DFT results

HSE06 on r²SCAN+rVV10 geometries predicts that polar orthorhombic (Pca21) HfO2 with Al on 6.25% of the cation sites and Nb on 6.25% of the cation sites ((001) film at 0% biaxial strain, one quasi-random Hf28Al2Nb2O64 cell, uniform polarization reversal with oxygen crossing the cation planes, through Pbcm) has a calculated electronic band gap (at the transition state) of 4.74 eV.
r²SCAN+rVV10 gives the band of the in-plane vibration of H bonded to three Ru (the higher in wavenumber of 2 such; 2 modes per cell) at the reacting site after the step H2 → H* + H* (H2 dissociates at a bond to H) on Ru(0001) with 0.25 ML of O in hcp hollows, (2×2) (1.0 nm² cell) (remark: such values missed their lab check in r2SCAN+rVV10; the product may have lower forms) an intensity-weighted mean harmonic frequency of 815 1/cm and a harmonic vibrational frequency upon H-to-D isotopic substitution of 577 1/cm.
DD-r²SCAN gives the Ga-In pair ($\mathrm{Ga_{Ge}}$–$\mathrm{In_{Ge}}$) in Ge (net spin 1 μB at charge -1 and 0 μB at charge -2) (remark: the pair isn't bound at some charges; such barriers missed their lab check, and real ones can be far lower) a ΔE$_{b}$ for electron capture, q = -1 (classical, from potential energy curves along the configuration coordinate) of 0.05 eV.
HSE06 at r²SCAN's lattice gives the C-Ga pair ($\mathrm{C_{O}}$–$\mathrm{Ga_{Zr}}$) in baddeleyite (ZrO$_{2}$) (charge +2, at a 3-fold site of O, C1 symmetry, local vibrational mode: the 2nd highest of 2, mainly a stretch of O-C) (remark: its lab check passed, but had no case like this) a harmonic vibrational wavenumber of 1232 1/cm.